First-principles data

compound & symmetry & method & result \\
\hline
Mo2O2(PO4)(P2O7) & P21/c & r2SCAN+U & Mo 4d electron count per atom (filled states) 3.4; normalized first moment of the occupied Mo 4d projected density of states about the VBM -5.39 eV; P 3p electron count per atom (filled states) 1.0; normalized first moment of the occupied P 3p projected density of states about the VBM -6.70 eV; O 2p electron count per atom (filled states) 4.9; normalized first moment of the occupied O 2p projected density of states about the VBM -4.32 eV \\
VPd6Tl & P4/mmm & DFT-r2SCAN & V 3d electron count per atom (filled states) 3.6; occupied V 3d band centre relative to E_F -1.95 eV; Pd 4d electron count per atom (filled states) 9.3; occupied Pd 4d band centre relative to E_F -2.73 eV; Tl 6s electron count per atom (filled states) 1.4; occupied Tl 6s band centre relative to E_F -6.80 eV \\
La4Pd10In21 & C2/m & DFT-r2SCAN & La 5d electron count per atom (filled states) 2.3; occupied La 5d band centre relative to E_F -2.39 eV; La 4f electron count per atom (filled states) 0.2; occupied La 4f band centre relative to E_F -1.56 eV; Pd 4d electron count per atom (filled states) 9.3; occupied Pd 4d band centre relative to E_F -3.31 eV \\
Hf2TiInN & P4/mmm & DFT-r2SCAN & In 5p electron count per atom (filled states) 2.5; occupied In 5p band centre relative to E_F -3.07 eV; N 2p electron count per atom (filled states) 4.1; occupied N 2p band centre relative to E_F -5.64 eV \\
Ba2CdUO6 & Fm-3m & DFT-r2SCAN & U 5f electron count per atom (filled states) 2.5; normalized first moment of the occupied U 5f projected density of states about the VBM -2.10 eV; O 2p electron count per atom (filled states) 4.9; normalized first moment of the occupied O 2p projected density of states about the VBM -2.18 eV \\
Mg3Ru2RhSn3 & P-62m & DFT-r2SCAN & Sn 5p electron count per atom (filled states) 3.0; occupied Sn 5p band centre relative to E_F -3.44 eV \\
Pd7InBi2Te2 & I4/mmm & DFT-r2SCAN & Pd 4d electron count per atom (filled states) 9.3; occupied Pd 4d band centre relative to E_F -2.99 eV; In 5s electron count per atom (filled states) 1.2; occupied In 5s band centre relative to E_F -6.04 eV; In 5p electron count per atom (filled states) 2.0; occupied In 5p band centre relative to E_F -3.73 eV \\
LaPt2GaSi & P4/nmm & DFT-r2SCAN & Ga 4s electron count per atom (filled states) 1.2; occupied Ga 4s band centre relative to E_F -6.87 eV; Ga 4p electron count per atom (filled states) 2.2; occupied Ga 4p band centre relative to E_F -3.24 eV; Si 3p electron count per atom (filled states) 2.7; occupied Si 3p band centre relative to E_F -3.87 eV \\